Calculated properties

| Crystal | Symmetry | Case | Theory | Remark | Result |
|---|---|---|---|---|---|
| Zr3HfO8 | Pmm2 | applied [100]–[010] shear of +4.5% | DFT (PBE) | doubtful | directionally averaged hole effective mass (harmonic mean) 1.237 mₑ |
| MoTi | R-3m | - | LAK | doubtful: it includes the strain energy of another functional's geometry | E_form 0.29 eV per atom |